Within r2SCAN, AgGaSe2O8 (space group C2/m) (calculated at 300 K) is found to have a frequency below which heat is carried in 100 nm grains (50%) of 104 cm-1. Within r2SCAN + SOC, Zn5Te4Se (space group P3m1) (remark: The undoped crystal's own electrons and holes change the coefficient by 10 μV/K or more up to 10¹⁸ per cm³ at 900 K, and the second set's often at heavier doping and lower temperature too. Those values hang on the gap, and on giving electrons and holes the same relaxation time. r2SCAN usually makes a gap too narrow. HSE06 gives these bands a gap of 1.22 eV) is found to have a undoped Seebeck coefficient (c, 600 K) of -674 μV/K and a undoped Seebeck coefficient (c, 900 K) of -360 μV/K. Within r2SCAN + SOC, La2CoGaC (space group P4/mmm) is found to have a magnetic anisotropy constant of 0.59 MJ/m³ and a magnetic anisotropy energy of 0.40 meV per magnetic atom. Sr2Pd3AuSn4 (space group P-4m2) was studied in r2SCAN, where its field gradient Vzz (Au) equals 4.19 ×10²¹ V/m² and its field gradient's asymmetry (Au) equals 0.00. Fe4Rh2GaSi (space group P-4m2) was studied in r2SCAN + SOC, where its magnetic anisotropy constant equals 0.13 MJ/m³, its magnetic anisotropy energy equals 0.020 meV per magnetic atom, its magnetic anisotropy field equals 0.26 T, its magnetic hardness parameter equals 0.32 and its bound on the energy product equals 207 kJ/m³. Within r2SCAN, Ca(SCN)2 (space group C2/c) (at 300 K) is found to have a lattice thermal conductivity of 1.7 W/(m K), an isotopically pure lattice thermal conductivity of 1.7 W/(m K), a lattice thermal conductivity in 100 nm grains of 1.5 W/(m K), a lattice thermal diffusivity of 0.95 mm²/s and a heat capacity weighted anharmonic linewidth percent of frequency of 2.9. A V_O center in cubic pyrochlore Nb2Ca2O7 (Wyckoff position 8a (0.12, 0.12, 0.12)) was studied in r2SCAN with HSE06 band edges (remark: further charges may be stable; The perfect crystal gains by a distortion that a defect or a carrier set off in another calculation, so it is probably unstable at 0 K, and these numbers are for the undistorted form), where its transition level above valence band (+2/0) equals 2.56 eV and its transition level below conduction band (+2/0) equals 0.36 eV. AuSn on top of AlGaSb2(001) was studied in r2SCAN, where its interface energy equals 0.46 J/m². Hf5Ba6S16 (space group I4/mmm) was studied in HSE06 + SOC, where its undoped Seebeck coefficient with scattering by density of states (600 K) equals -1116 μV/K. GaSr2 (space group C2/m) was studied in r2SCAN, where its states at the Fermi level per eV per atom of its element (Sr 4d) equals 0.40, its states at the Fermi level per eV per atom of its element (Ga 4s) equals 0.023 and its states at the Fermi level per eV per atom of its element (Ga 4p) equals 0.55. Y3CuSiS7 (space group P63) was studied in r2SCAN + SOC, where its undoped Seebeck coefficient (900 K) equals -786 μV/K. Within r2SCAN, a neutral Cd vacancy in Ag2CdSiSeS3 (space group Cm) (Cd-rich) (remark: ends as Ag on Cd's site beside a vacancy of Ag) is found to have a formation energy of 2.34 eV. BiCa4Se2 (space group Cmcm) was studied in r2SCAN+rVV10, where its magnetic moment equals 0.00 μB per atom. Re on Si's site in α-Si3N4 (space group P31c) (site 6c at 0.08 0.51 0, in the growth that favours it most) was studied in r2SCAN with HSE06 band edges, where its formation energy with Fermi level at valence band top (charge -3) equals 18.06 eV. PuCeK2O6 (space group Fm-3m) was studied in r2SCAN shifted to the HSE06 gap, where its efficiency of an ideal solar cell 0.5 μm thick by direct absorption equals 6.6 %. NaFeIO6 (space group P312) was studied in r2SCAN, where its energy above hull equals 13 meV/atom. Within r2SCAN+rVV10, a tetragonal TiAl3(112)/hexagonal AuSn(0001) stack is found to have a work of separation of 2.24 J/m². MnSO4 (space group Cmcm) was studied in r2SCAN + SOC, where its magnetic anisotropy constant equals 0.052 MJ/m³ and its magnetic anisotropy energy equals 0.024 meV per magnetic atom. Within r2SCAN, PtMgY (space group Pnma) is found to have a field gradient Vzz (Pt) of -15.5 ×10²¹ V/m² and a field gradient's asymmetry (Pt) of 0.97. Within r2SCAN + SOC, GaCr2V4 (space group R-3m) is found to have an orbital moments (spins along c, Cr) of -0.016 μB and an orbital moments (spins along a, Cr) of -0.016 μB. Within r2SCAN, Fe2IrPt (space group I4/mmm) is found to have a field gradient Vzz (Pt) of 9.33 ×10²¹ V/m² and a field gradient's asymmetry (Pt) of 0.00. Within r2SCAN + SOC, Zn4NiCo (space group Cmmm) is found to have an orbital moments (spins along [1 −0.12 0], Co) of 0.058 μB and an orbital moments (spins along c, Co) of 0.049 μB. Within r2SCAN, double perovskite NbAlSr2O6 (calculated at 600 K) is found to have a median free path (heat carriers) of 1.9 nm, a median speed (heat carriers) of 3.5 km/s and a median lifetime (heat carriers) of 0.52 ps. NbCrN (space group P4/nmm) was studied in r2SCAN + SOC, where its orbital moments (spins along c, Cr) equals -0.008 μB and its orbital moments (spins along a, Cr) equals -0.003 μB. CrPd6Ga (space group P4/mmm) was studied in r2SCAN + SOC, where its orbital moments (spins along c, Cr) equals 0.001 μB and its orbital moments (spins along a, Cr) equals 0.011 μB. Within r2SCAN+rVV10 shifted to the HSE06 gap, CuICl (space group P-1) is found to have a direct absorption at 589 nm of 32 per μm. A V_O center in Ga5Sc3O12 (space group Ia-3d) was studied in r2SCAN with HSE06 band edges (remark: further charges may be stable), where its emission width at 300 K (hole capture at charge 0) equals 0.68 eV. Free holes in AlCuSeS (space group I212121) was studied in HSE06 + SOC, where its Seebeck coefficient at 300 K (doping 1e+18 per cm³) equals 545 μV/K, its Seebeck coefficient at 300 K (doping 1e+19 per cm³) equals 352 μV/K, its Seebeck coefficient at 300 K (doping 1e+20 per cm³) equals 192 μV/K and its Seebeck coefficient at 300 K (doping 1e+21 per cm³) equals 103 μV/K. MnGa4O8 (space group C2/m) was studied in r2SCAN + SOC, where its orbital moments (spins along [1 0 0.24], Mn) equals -0.017 μB and its orbital moments (spins along b, Mn) equals -0.013 μB. V10Ga6N (space group P-31m) was studied in r2SCAN + SOC, where its magnetic anisotropy constant equals -0.011 MJ/m³ and its magnetic anisotropy energy equals -0.0038 meV per magnetic atom. RbNiPaS3 (space group Cmcm) was studied in r2SCAN shifted to the HSE06 gap, where its direct absorption at 589 nm equals 20 per μm. Rh(001) on LiAlO2(100) (γ-LiAlO2 structure) was studied in r2SCAN+rVV10 with HSE06 band edges, where its electron barrier equals 3.41 eV.